Computed values

| compound | symmetry | theory | remark | enthalpy of mixing ΔH_mix from the P4/mmm end members Pd₅PbSb and Pd₅PbBi [meV atom⁻¹] |
|---|---|---|---|---|
| Pd10Pb2BiSb | I4/mmm | OFR2 | doubtful: it includes the strain energy of another functional's geometry | 5.525 |